Simulation summary

Formula & System & Functional & Remark & Result \\
\hline
m-hafnium oxide & defect pair of a N atom occupying an O lattice site and a Sr atom occupying a Hf lattice site, charge -1, on the O site with 3 Hf at 2.04 to 2.14 Å, atom: N with 1 O at 1.54 Å, 3 Hf at 2.05 to 2.56 Å and 1 Sr at 2.68 Å, part of the defect & HSE06 ΔSCF on r2SCAN geometries & such values missed their lab check & N 1s core-level binding energy shift relative to substitutional N on the O site in charge state -1 2.70 eV \\
OH-terminated m-ZrO$_{2}$(001) (7.5 bridging OH nm⁻²) & C atom (in C7H11HfN; bonded to 3 H and N; one of 2 alike) of the adsorbed product of the step O-H* + O-Hf(C5H5)(NMe2)2* → (O)2Hf(C5H5)(NMe2)* + HNMe2 (earlier: HfCp(NMe2)3 binds at O-H and loses NMe2 as HNMe2), coverage 0.93 per nm² & PBEsol ΔSCF on r2SCAN+rVV10 geometries & its lab check passed, but had no case like this; the product may have lower forms & C 1s binding energy (referenced to the vacuum level of the adsorbate-free surface, calibrated to one measured line) 290.25 eV \\
O vacancy with added NH near the interface of nitrided SiO2 on the polar faces of 4H-SiC & 0.9 Å into the amorphous SiO2 from interface 1, the Si face, (0001), of 4H-SiC against nitrided SiO2 & r2SCAN & one site in one model; the passivant doesn't stay bonded at the defect; includes a wider rearrangement of the stack; not checked against measurements & passivation reaction energy (negative if exothermic) exchanging atoms with N2 molecules and H2 molecules (Fermi level at mid-gap of 4H-SiC) -3.16 eV; passivation reaction energy (negative if exothermic) from NH3, releasing H2 (Fermi level at mid-gap of 4H-SiC) -2.17 eV \\
the aqueous cleavage of the Si-O bond of Si(OH)3-OB(OH)2 (a cluster model of borosilicate glass) by HF with H3PO4 & 3 further explicit waters, etchant at 1 mol/L, its parts already together, associative path & PBE0-D3(BJ)/SMD//B3LYP-D4 & this method missed its lab check; in ωB97M-V/SMD it lies below a neighboring minimum, so is no barrier from that side & ΔG‡ for H transfer via TS3 measured from the separated reactants at 25 °C 11.4 kJ/mol; free energy of the Si–O bond-breaking transition state TS4 relative to the isolated reactants at 25 °C 18.9 kJ/mol \\
a bilayer of MoSSe (Se-Mo-S from the bottom) on MoSSe (S-Mo-Se from the bottom) with its upper layer shifted 5/12 of the cell's long diagonal from AbA AbA stacking & at -2% biaxial strain, sites lettered from the bottom, anions in capitals, AbA BcB is at 1/3 & r2SCAN+rVV10 & not checked against measurements & E − E(AbA BcB) 6.76 meV per unit cell; vertical distance between the nearest atomic planes of adjacent layers 3.399 Å; ΔV (top vacuum − bottom vacuum) -18.4 mV \\
gas-phase formation of TiH(CH$_{3}$)Cl$_{2}$ and Al(CH$_{3}$)$_{2}$Cl from Ti(CH$_{3}$)Cl$_{3}$ and AlH(CH$_{3}$)$_{2}$ via ligand exchange & - & ωB97M-V//ωB97X-D3(BJ) & not checked against measurements & 298 K reaction enthalpy 10.3 kJ/mol; Δ$_{r}$G(100 °C, 1 bar) 3.9 kJ/mol; Δ$_{r}$G(200 °C, 1 bar) 2.3 kJ/mol; Δ$_{r}$G(300 °C, 1 bar) 0.6 kJ/mol; Δ$_{r}$G(400 °C, 1 bar) -1.0 kJ/mol \\
corundum (alumina) & defect pair of a Ga atom occupying an Al lattice site and a Ga atom occupying an Al lattice site, charge +1, spin 1/2, about C1 symmetry, nucleus: Al with 6 O at 1.85 to 1.97 Å, 3.31 Å from the atom with the most spin & r2SCAN on HSE06 geometries & the isotropic part lacks core polarization & ²⁷Al Fermi contact coupling A$_{iso}$ -8.15 MHz; ²⁷Al anisotropic hyperfine constant b (A∥ = a + 2b) 0.57 MHz \\
the aqueous cleavage of the Si-H bond of SiH2(NH2)-H (a cluster model of hydrogen-rich nitride or polysilazane) by F⁻ & 3 further explicit waters, etchant at 1 mol/L, associative path & B3LYP-D4/C-PCM & this method missed its lab check & ΔG at 25 °C from the lower to the upper of the two points defining the ωB97M-V barrier 81.6 kJ/mol \\